{"compound": "Sc2V2O7", "space_group": "C2/m", "system": "(010) surface, on: cation", "method": "r2SCAN+U", "remark": "with the H2O split", "E_ad of H2O on a metal(loid) cation [eV]": -2.01, "cation-site adsorption energy of H2O relative to that of NH3 [eV]": -0.55}
{"compound": "Bi2NiO6", "space_group": "No. 136", "method": "r2SCAN", "ΔE_f [eV atom⁻¹]": -0.98}
{"compound": "Fe6Ga2Al", "space_group": "P-3m1", "system": "(11-20) surface", "method": "r2SCAN", "surface formation energy [J/m^2]": 1.80}
{"compound": "Ba3Pt8Tl", "space_group": "No. 160", "system": "(01-12) surface", "method": "PBEsol", "surface formation energy [J/m^2]": 1.12}